## Tb-Mg-Ir compound Tb4MgIr in F-43m
r2SCAN results
size of the Ir NMR quadrupolar coupling C_Q: 560 MHz
highest ν_NQR(Ir): 280 MHz

## YFeIrGe2 (yttrium iron iridium germanide) in I-4m2
r2SCAN results
size of the Ir NMR quadrupolar coupling C_Q: 46.2 MHz
highest ν_NQR(Ir): 23.2 MHz

## CsHg2MnCl8 in P-1
r2SCAN+U+rVV10 results
size of the Hg NMR quadrupolar coupling C_Q: 503 MHz
highest ν_NQR(Hg): 253 MHz
V_zz at the Mn nucleus: -1.10 ×10²¹ V/m²
EFG asymmetry (Mn): 0.42
size of the Mn NMR quadrupolar coupling C_Q: 8.75 MHz
highest ν_NQR(Mn): 2.54 MHz

## Y-Ru-Au-Ga compound Y2RuAuGa4 in Amm2
r2SCAN results
size of the Au NMR quadrupolar coupling C_Q: 260 MHz
highest ν_NQR(Au): 132 MHz

## Co-Ir compound CoIr in P4/mmm
r2SCAN results
size of the Ir NMR quadrupolar coupling C_Q: 230 MHz
highest ν_NQR(Ir): 115 MHz

## Ca-Ir-Al compound Ca2IrAl3 in P63/mmc
r2SCAN results
size of the Ir NMR quadrupolar coupling C_Q: 227 MHz
highest ν_NQR(Ir): 113 MHz

## BaCeAuSe2S in Cmcm
r2SCAN+rVV10 results
size of the Au NMR quadrupolar coupling C_Q: 96.2 MHz
highest ν_NQR(Au): 49.9 MHz

## Ba2Au2HgH6 (barium gold mercury hydride) in C2/m
r2SCAN results
size of the Au NMR quadrupolar coupling C_Q: 942 MHz
highest ν_NQR(Au): 512 MHz
V_zz at the Hg nucleus: -6.09 ×10²¹ V/m²
EFG asymmetry (Hg): 0.46
size of the Hg NMR quadrupolar coupling C_Q: 57.0 MHz
highest ν_NQR(Hg): 29.5 MHz

## Sc2Ni3IrSi4 (scandium nickel iridium silicide) in P-4m2
r2SCAN results
size of the Ir NMR quadrupolar coupling C_Q: 106 MHz
highest ν_NQR(Ir): 52.9 MHz

## Pd-Au-Bi compound Pd2AuBi2 in P4/mbm
r2SCAN results
size of the Au NMR quadrupolar coupling C_Q: 249 MHz
highest ν_NQR(Au): 124 MHz

## Ti2Fe2IrPdAl2 in P-4m2
r2SCAN results
size of the Ir NMR quadrupolar coupling C_Q: 46.2 MHz
highest ν_NQR(Ir): 23.7 MHz

## Y-Fe-Ir compound Y2FeIr2 in Immm
r2SCAN results
size of the Ir NMR quadrupolar coupling C_Q: 645 MHz
highest ν_NQR(Ir): 334 MHz